Simulation summary

vacancy-compensated Ca-doped Pca2₁ Hf₀.₇₅Zr₀.₂₅O₂, Ca on 6.25% of cation sites and vacancies on 3.12% of O sites, zero external stress, one Hf₂₃Zr₇Ca₂O₆₂ SQS supercell, one domain, index 1 for the long axis and 3 for the polar axis, pointing along P relative to fluorite by DFT-HSE06 (remark: not checked against measurements) => elastic stiffness C11 343 GPa, elastic stiffness C22 382 GPa, elastic stiffness C33 387 GPa, elastic stiffness C23 127 GPa, elastic stiffness C13 106 GPa, elastic stiffness C12 135 GPa